Calculated properties

Within HSE06 hybrid DFT, cubic Ca2Br3F (space group #224) (remark: doubtful: it includes the strain energy of another functional's geometry) is found to have an E_mix (ref. CaF2 and CaBr2, both Fm-3m) of 230.7 meV per atom. Within DFT (PBEsol), CaBrF (space group F-43m) (remark: doubtful: the cell and its end members may not have kept one structure) is found to have an E_mix (ref. CaF2 and CaBr2, both Fm-3m) of 321.5 meV per atom.